Calculated properties

Calculations on ZnHgCd4S6 (P3m1, #156) with GGA-PBEsol yield a hole mass (harmonic mean over directions) of 0.289 m_e.
With r²SCAN, we obtain for Hf2Ti2Al3 (P6/mmm) (+3% uniaxial strain along [1-100], other dimensions held) a mean distance to the nearest neighbour of 2.676 Å, a shortest distance from Al to its first shell of neighbours of 2.621 Å and a longest distance from Al to its first shell of neighbours of 3.012 Å.
Calculations on RuCs2F6 (P-3m1, #164) with SevenNet-l3i5 (machine-learned potential) yield a volume of 19.7 Å³ per atom.
Calculations on PtRu5CoNb5 (Imm2, #44) with r²SCAN yield a volume of 15.3 Å³ per atom.